Calculated properties

When 1L-WSe2 on an iron (100) electrode is calculated with r2SCAN+rVV10, the unrelaxed W_sep is 0.967 J m-2, the interface distance d is 2.50 Å, the WF of the contact is 3.84 eV and the change in E_vac after adding the 2D layer is 0.182 eV. When 1L-MoSSe (Se side down) on a PdBi2 electrode is calculated with r2SCAN+rVV10, the unrelaxed W_sep is 0.346 J m-2, the interface distance d is 3.55 Å, the WF of the contact is 3.81 eV and the change in E_vac after adding the 2D layer is 1.07 eV. We ran r2SCAN+rVV10 on monolayer phosphorene on VN(100) and found that its unrelaxed W_sep is 0.823 J m-2, its interface distance d is 2.86 Å, its WF of the contact is 3.80 eV and its change in E_vac after adding the 2D layer is 0.517 eV. When 1L-BiOBr on a copper (110) electrode is calculated with r2SCAN+rVV10, the unrelaxed W_sep is 0.549 J m-2, the interface distance d is 2.41 Å, the WF of the contact is 4.43 eV and the change in E_vac after adding the 2D layer is -0.173 eV. We ran r2SCAN+rVV10 on monolayer MoTe2 on VTe2 and found that its unrelaxed W_sep is 0.330 J m-2, its interface distance d is 3.60 Å, its WF of the contact is 4.82 eV and its change in E_vac after adding the 2D layer is -0.137 eV. When 1L-HfSe2 on a niobium carbide (100) electrode is calculated with r2SCAN+rVV10, the unrelaxed W_sep is 0.838 J m-2, the interface distance d is 2.88 Å, the WF of the contact is 3.73 eV and the change in E_vac after adding the 2D layer is 1.10 eV. We ran r2SCAN+rVV10 on monolayer ZrSe3 on IrO2(110) (remark: the sheet didn't stay whole) and found that its unrelaxed W_sep is 0.968 J m-2, its interface distance d is 2.00 Å, its WF of the contact is 6.03 eV and its change in E_vac after adding the 2D layer is -1.11 eV. When 1L-PdSe2 on an aluminum (100) electrode is calculated with r2SCAN+rVV10 (remark: the sheet didn't stay whole), the unrelaxed W_sep is 3.22 J m-2, the interface distance d is 1.78 Å, the WF of the contact is 4.43 eV and the change in E_vac after adding the 2D layer is 0.939 eV. When 1L-SnSe2 on an yttrium (0001) electrode is calculated with r2SCAN+rVV10 (remark: the sheet didn't stay whole), the unrelaxed W_sep is 8.46 J m-2, the interface distance d is 0.974 Å, the WF of the contact is 3.33 eV and the change in E_vac after adding the 2D layer is 1.68 eV. When 1L-WS2 on a hafnium (10-10) electrode is calculated with r2SCAN+rVV10 (remark: the sheet didn't stay whole), the unrelaxed W_sep is 5.79 J m-2, the interface distance d is 1.46 Å, the WF of the contact is 3.89 eV and the change in E_vac after adding the 2D layer is 1.06 eV. We ran r2SCAN+rVV10 on 1L-PbI2 on a magnesium (0001) electrode and found that its unrelaxed W_sep is 0.193 J m-2, its interface distance d is 3.67 Å, its WF of the contact is 3.91 eV and its change in E_vac after adding the 2D layer is -0.0565 eV. We ran r2SCAN+rVV10 on monolayer TiS3 on Au(110) and found that its unrelaxed W_sep is 0.773 J m-2, its interface distance d is 2.62 Å, its WF of the contact is 5.06 eV and its change in E_vac after adding the 2D layer is -0.125 eV. When 1L-HfSe2 on a platinum (111) electrode is calculated with r2SCAN+rVV10, the unrelaxed W_sep is 0.938 J m-2, the interface distance d is 2.50 Å, the WF of the contact is 5.85 eV and the change in E_vac after adding the 2D layer is -0.826 eV. We ran r2SCAN+rVV10 on 1L-PdSe2 on a vanadium diselenide electrode and found that its unrelaxed W_sep is 0.313 J m-2, its interface distance d is 3.09 Å, its WF of the contact is 5.22 eV and its change in E_vac after adding the 2D layer is -0.00504 eV. When 1L-MoSSe (Se side down) on a titanium (0001) electrode is calculated with r2SCAN+rVV10, the unrelaxed W_sep is 1.84 J m-2, the interface distance d is 2.32 Å, the WF of the contact is 4.64 eV and the change in E_vac after adding the 2D layer is 0.552 eV. When 1L-PdSe2 on a zirconium silicon telluride electrode is calculated with r2SCAN+rVV10, the unrelaxed W_sep is 0.284 J m-2, the interface distance d is 3.29 Å, the WF of the contact is 4.85 eV and the change in E_vac after adding the 2D layer is 0.127 eV. We ran r2SCAN+rVV10 on 1L-ZrS2 on a zirconium ditelluride electrode and found that its unrelaxed W_sep is 0.236 J m-2, its interface distance d is 3.44 Å, its WF of the contact is 5.04 eV and its change in E_vac after adding the 2D layer is 0.302 eV. When monolayer MoS2 on CoSi2(111) is calculated with r2SCAN+rVV10, the unrelaxed W_sep is 0.381 J m-2, the interface distance d is 3.08 Å, the WF of the contact is 5.24 eV and the change in E_vac after adding the 2D layer is -0.0130 eV. When monolayer α-In2Se3 (tetrahedral In down) on ZrSiS is calculated with r2SCAN+rVV10, the unrelaxed W_sep is 0.291 J m-2, the interface distance d is 3.11 Å, the WF of the contact is 4.83 eV and the change in E_vac after adding the 2D layer is 1.26 eV. When 1L-MoS2 on a zirconium ditelluride electrode is calculated with r2SCAN+rVV10, the unrelaxed W_sep is 0.268 J m-2, the interface distance d is 3.49 Å, the WF of the contact is 5.04 eV and the change in E_vac after adding the 2D layer is 0.0116 eV. We ran r2SCAN+rVV10 on 1L-TiS3 on a zirconium silicon telluride electrode and found that its unrelaxed W_sep is 0.293 J m-2, its interface distance d is 3.49 Å, its WF of the contact is 4.89 eV and its change in E_vac after adding the 2D layer is 0.192 eV. When 1L-antimonene on a silver (111) electrode is calculated with r2SCAN+rVV10, the unrelaxed W_sep is 0.893 J m-2, the interface distance d is 2.61 Å, the WF of the contact is 4.44 eV and the change in E_vac after adding the 2D layer is -0.369 eV. When monolayer SnO on RuAl(110) is calculated with r2SCAN+rVV10 (remark: the sheet didn't stay whole), the unrelaxed W_sep is 2.13 J m-2, the interface distance d is 2.40 Å, the WF of the contact is 4.85 eV and the change in E_vac after adding the 2D layer is -0.670 eV. We ran r2SCAN+rVV10 on 1L-PtTe2 on a platinum (111) electrode and found that its unrelaxed W_sep is 1.76 J m-2, its interface distance d is 2.40 Å, its WF of the contact is 5.90 eV and its change in E_vac after adding the 2D layer is -1.16 eV. We ran r2SCAN+rVV10 on monolayer MoS2 on Mo(110) and found that its unrelaxed W_sep is 1.87 J m-2, its interface distance d is 2.35 Å, its WF of the contact is 4.70 eV and its change in E_vac after adding the 2D layer is 0.171 eV. When monolayer SnS2 on Sc(0001) is calculated with r2SCAN+rVV10 (remark: the sheet didn't stay whole), the unrelaxed W_sep is 9.67 J m-2, the interface distance d is 1.30 Å, the WF of the contact is 3.67 eV and the change in E_vac after adding the 2D layer is 2.33 eV. When 1L-α-In2Se3 (tetrahedral indium down) on a cobalt disilicide (111) electrode is calculated with r2SCAN+rVV10, the unrelaxed W_sep is 0.313 J m-2, the interface distance d is 3.11 Å, the WF of the contact is 5.09 eV and the change in E_vac after adding the 2D layer is 0.907 eV. When 1L-phosphorene on an arsenic (01-12) electrode is calculated with r2SCAN+rVV10, the unrelaxed W_sep is 0.390 J m-2, the interface distance d is 3.34 Å, the WF of the contact is 4.59 eV and the change in E_vac after adding the 2D layer is -0.0151 eV. We ran r2SCAN+rVV10 on 1L-PtTe2 on a zirconium (0001) electrode (remark: the sheet didn't stay whole) and found that its unrelaxed W_sep is 2.23 J m-2, its interface distance d is 2.41 Å, its WF of the contact is 4.29 eV and its change in E_vac after adding the 2D layer is 0.368 eV. We ran r2SCAN+rVV10 on 1L-GaSe on a niobium (110) electrode (remark: the sheet didn't stay whole) and found that its unrelaxed W_sep is 3.44 J m-2, its interface distance d is 2.19 Å, its WF of the contact is 4.71 eV and its change in E_vac after adding the 2D layer is 0.0137 eV. We ran r2SCAN+rVV10 on monolayer GaSe on Ru(11-20) (remark: the sheet didn't stay whole) and found that its unrelaxed W_sep is 1.60 J m-2, its interface distance d is 2.16 Å, its WF of the contact is 4.46 eV and its change in E_vac after adding the 2D layer is -0.145 eV. When 1L-α-In2Se3 (octahedral indium down) on a vanadium disulfide electrode is calculated with r2SCAN+rVV10, the unrelaxed W_sep is 0.269 J m-2, the interface distance d is 3.29 Å, the WF of the contact is 5.68 eV and the change in E_vac after adding the 2D layer is -1.45 eV.